Computed values

bare Cu(111) surface, full inhibitor layer of FC6H4NH2 (bound by FC6H4NH2 → C6H5NF* + ½ H2), 1.48 nm² cell, 5.4 molecules per nm² by r²SCAN+rVV10 (remark: the full layer is unfavourable at 200 °C and 100 Pa) -> average length of the N–Cu bonds anchoring the molecules to the surface 2.04 angstrom, Bader charge of the largest adsorbed moiety of a molecule, averaged over the molecules -0.48 e, change in the cell's dipole moment from the uninhibited surface (positive if its positive end points outward) -0.14 e Å